According to DFT (PBEsol), InSH in P-6m2 (lattice fixed to that of LaSH) has a D(E) averaged from about 0.2 eV below to about 0.2 eV above EF of 0.456 states/eV per atom and a Fermi-surface average of vF of 4.841 10⁵ m/s.